Computed values

According to optB88-vdW, ordered WTe₁.₅Se₀.₅ (space group Cm, monoclinic) has an electron effective mass of 0.51 electron masses.
At the mBEEF level, Rb₂ZrClI₄Br (space group I4mm, tetragonal) (remark: doubtful) shows an electron effective mass of 1.61 electron masses.
According to PBEsol, CdIn₂Te₂Se₂ (space group C2, monoclinic) has an electron effective mass of 0.09 electron masses.
According to mBJ, RbInS₂ (space group I4̄m2, tetragonal) has an electron effective mass of 0.36 electron masses.